[M06-SX] Pt₂ZrS₂Te₄ [P3m1]: average DOS within approximately ±0.2 eV of the Fermi level = 0.163 states/eV per atom
[r²SCAN] Co₂Y₂Mg [Immm], under 1.5 GPa pressure: average DOS within approximately ±0.2 eV of the Fermi level = 0.498 states/eV per atom
[GGA-PBEsol] Mn₂MoO₆ [P3̄1m]: average DOS within approximately ±0.2 eV of the Fermi level = 0.451 states/eV per atom, spin polarisation in the vicinity of the Fermi level = -59.75 %, max. atomic spin moment m_s = 2.041 μB
[DFT-LDA] HgKCsF₆ [P3m1] (remark: doubtful: the average over energy may be far from the value at the Fermi level itself, and can even change the other way): average DOS within approximately ±0.2 eV of the Fermi level = 0.996 states/eV per atom
[r²SCAN] fluorite-type Sn₂Pt: average DOS within approximately ±0.2 eV of the Fermi level = 0.317 states/eV per atom, average v_F = 9.340 10⁵ m/s, orientationally averaged unscreened plasma frequency = 5.896 eV, direction-averaged ρλ = 14.61 10⁻¹⁶ Ω m²
[HSE] δ-tungsten mononitride, (101̄0) biaxial strain, ε = -1%: average DOS within approximately ±0.2 eV of the Fermi level = 0.415 states/eV per atom, average v_F = 8.602 10⁵ m/s, E(ε) − E(0) = 5.649 meV per atom, mean in-plane normal stress in the tension-positive convention = -9.294 GPa
[r2SCAN+rVV10] ordered Hf₀.₇₅Zr₀.₂₅N [Pmm2], cell parameters taken from Hf₃TiN₄: average DOS within approximately ±0.2 eV of the Fermi level = 0.245 states/eV per atom
[r²SCAN] RhMo₃ [Immm]: average DOS within approximately ±0.2 eV of the Fermi level = 0.960 states/eV per atom, average v_F = 3.719 10⁵ m/s, orientationally averaged unscreened plasma frequency = 5.569 eV, direction-averaged ρλ = 7.751 10⁻¹⁶ Ω m²
[r²SCAN] Mg4AuCu [I422]: average DOS within approximately ±0.2 eV of the Fermi level = 0.324 states/eV per atom, orientationally averaged unscreened plasma frequency = 6.880 eV, intraband plasma energy for polarisation parallel to the basal plane = 7.086 eV, Drude ħω_p (c-axis component) = 6.449 eV, direction-averaged ρλ = 11.07 10⁻¹⁶ Ω m², resistivity–mean free path product in the basal plane = 10.64 10⁻¹⁶ Ω m²
[r2SCAN+SOC] Cu₂Zr₃ [I4/mmm]: average DOS within approximately ±0.2 eV of the Fermi level = 0.738 states/eV per atom
[GGA-PBEsol] Al₄Ni₃Fe [P4/mmm], (100) biaxial strain, ε = -1.2%: average DOS within approximately ±0.2 eV of the Fermi level = 0.613 states/eV per atom, E(ε) − E(0) = 2.577 meV per atom, mean in-plane normal stress in the tension-positive convention = -2.627 GPa
[LDA (VWN)] Bi2O2Te [I4/mmm], -0.8% biaxial strain in the (110) plane: average DOS within approximately ±0.2 eV of the Fermi level = 0.064 states/eV per atom